B2 YAu (Pm-3m) by DFT-r2SCAN → imaginary part of the interband dielectric function at 0.5 eV 48, imaginary part of the interband dielectric function at 0.75 eV 46, imaginary part of the interband dielectric function at 1 eV 29, imaginary part of the interband dielectric function at 1.25 eV 10, imaginary part of the interband dielectric function at 1.5 eV 5.4, imaginary part of the interband dielectric function at 2 eV 5.7
tetragonal Ga2Ir2Ca (P4/nmm) by DFT-r2SCAN → electronic DOS at the Fermi energy 0.32 per eV per atom
orthorhombic Pt3W5 (Cmmm) by DFT-r2SCAN → stiffness coefficient c44 195 GPa, stiffness coefficient c55 260 GPa, stiffness coefficient c66 197 GPa
cubic Cu6PdMg12 (Im-3) by DFT-r2SCAN → abs. cross section per particle volume (small sphere in water, 400–700 nm) 11 μm²/μm³, abs. cross section per particle volume (small sphere in water, 700–1350 nm) 1.7 μm²/μm³
tetragonal GaCu2Sc3 (P4/mmm) by DFT-r2SCAN → distance between the nearest scandium and copper atoms 2.79 Å, distance between the nearest scandium and gallium atoms 2.89 Å
monoclinic BeRb4H6 (Cm) by r²SCAN shifted to the HSE06 gap → n∞ 1.60, optical dielectric constant 2.57, refractive index at 589 nm 1.64, optical birefringence (λ → ∞) 0.017, Δn(589 nm) 0.022, Abbe number (νd) 21
Ti2CuAu (P4mm) by DFT-r2SCAN → real relative permittivity (n² − k²) at 633 nm 4.5, absorptive part ε2 of the complex permittivity for 633 nm light 33
triclinic C10H10HgI2N4 (P-1) by r²SCAN+rVV10 → density of states effective mass for electrons 5.9 m_e, effective density of states in the conduction band at 300 K 3.6e+20 cm^-3, CB1–CB2 separation 0.05 eV, effective hole mass 3.1 m_e, density-of-states mass md* for holes 4.6 m_e, effective density of states in the valence band at 300 K 2.5e+20 cm^-3